Computed values

According to DFT (r2SCAN), Ga2NP in R3m ((0001) biaxial strain, ε = -1.5%) has an E(ε) − E(0) of 5.605 meV atom⁻¹ and a mean in-plane stress σ_∥ (positive = tensile) of -3.862 GPa.
At the DFT (PBEsol) level, tetragonal yttrium oxide fluoride in P4/nmm (shear strain of +3% between the [110] and [001] directions) shows an E(ε) − E(0) of 1.273 meV atom⁻¹ and a shear component of the stress tensor of 1.035 GPa.
At the hybrid DFT (HSE06) level, Ag2CdPbS2Se2 in Fmm2 (shear strain of +1.2% between the [100] and [010] directions) shows an E(ε) − E(0) of 0.091 meV atom⁻¹ and a shear component of the stress tensor of 0.090 GPa.
According to DFT (PBEsol), bismuth oxyselenide in I4/mmm (shear strain of +1.2% between the [100] and [001] directions) has an E(ε) − E(0) of 0.159 meV atom⁻¹ and a shear component of the stress tensor of 0.235 GPa.
According to PET-OMat-S (machine-learned potential), CoAs2 in P21/c (-1% uniaxial strain along [010]) has an E(ε) − E(0) of 1.340 meV atom⁻¹ and a longitudinal stress in uniaxial tension (+) or compression (−) of -2.647 GPa.
According to rev-vdW-DF2, r-boron nitride ((0001) biaxial strain, ε = +1%) has an E(ε) − E(0) of 5.761 meV atom⁻¹ and a mean in-plane stress σ_∥ (positive = tensile) of 10.27 GPa.
According to DFT (r2SCAN), Sr4Sb2O in I4mm ([001] axis strained uniaxially by -1%) has an E(ε) − E(0) of 0.429 meV atom⁻¹ and a longitudinal stress in uniaxial tension (+) or compression (−) of -0.492 GPa.
At the GFN1-xTB (tight binding) level, 8H-carborundum ([1-100] axis strained uniaxially by -3%) shows an E(ε) − E(0) of 11.45 meV atom⁻¹ and a longitudinal stress in uniaxial tension (+) or compression (−) of -10.82 GPa.